Calculations on the strontium yttrium oxide Sr2Y2O5 [Pnnm, No. 58] with r²SCAN yield a mean atomic volume of 15.2 Å^3/atom. With r²SCAN, we obtain for CaGa2Te4 [P-3m1] a formation energy per atom of -0.76 eV/atom. With r2SCAN+U, we obtain for CaO6P2Ti [P-1, No. 2] a calculated E_g^dir of 0.48 eV. With r²SCAN, we obtain for the manganese gallium silicide MnGa2Si3 [P2_1/c, No. 14] a magnetization M of 0.00 μB/atom. Calculations on the (100) surface plane of rubidium silver oxide Rb3AgO [Pm-3m, No. 221] with r²SCAN yield a surface energy γ of 0.20 J/m2. With HSEsol, we obtain for the cesium rubidium niobium selenide Cs2RbNbSe4 [Pnma, No. 62] a calculated E_g^dir of 2.97 eV, a calculated E_gap with SO coupling of 2.94 eV, a volumetric mass density of 4.18 g/cm^3 and a signed distance to the hull of all other phases (positive above) of 7 meV atom⁻¹. With r2SCAN+U, we obtain for the gold vanadium oxide Au5VO4 [C2/c, No. 15] a mean atomic volume of 16.3 Å^3/atom. Calculations on S6Sb2Si3 [I-43m, No. 217] with r2SCAN+rVV10 yield a mass of sulfur liberated in step 1 relative to initial sample mass of 37.0 %. Calculations on the Mg-Co-Cu compound MgCoCu [Imma, No. 74] with r²SCAN yield a volumetric mass density of 5.91 g/cm^3, a signed distance to the hull of all other phases (positive above) of 101 meV atom⁻¹, a cohesive energy E_c of 3.42 eV/atom and an electronic DOS g(E_F) of 0.53 per eV per atom. With r²SCAN, we obtain for the (001) surface plane of scandium titanium manganese silicide Sc2TiMn3Si3 [Amm2, No. 38] a surface energy γ of 1.86 J/m2. With r²SCAN, we obtain for the nickel gallium arsenide Ni3Ga2As [Pnma, No. 62] a volumetric mass density of 8.12 g/cm^3, a cohesive energy E_c of 4.08 eV/atom and an electronic DOS g(E_F) of 0.309 per eV per atom. With HSE, we obtain for AlCu3Ir6Pt2S16 [I-42m, No. 121] a mean atomic volume of 17.5 Å^3/atom. With r²SCAN, we obtain for famatinite-type In0.25Ga0.75N a volumetric mass density of 6.40 g/cm^3, a signed distance to the hull of all other phases (positive above) of 38 meV atom⁻¹ and a cohesive energy E_c of 4.24 eV/atom. Calculations on the (10-14) surface plane of CSSc2 [R-3m, No. 166] with r2SCAN+rVV10 yield a surface energy γ of 1.16 J/m2. Calculations on the (011) surface plane of technetium manganese boride Tc2MnB [Cmcm, No. 63] with r²SCAN yield a surface energy γ of 3.07 J/m2. With r²SCAN, we obtain for the zinc molybdenum oxide ZnMo2O6 [P321, No. 150] a largest local moment of 0.57 Bohr magnetons, a saturation magnetic polarisation J_s of 0.24 T, a spin polarization ratio at the Fermi energy (absolute value) of 94 % and a lowest energy among non-FM spin configurations, referenced to FM of 20 meV per magnetic atom.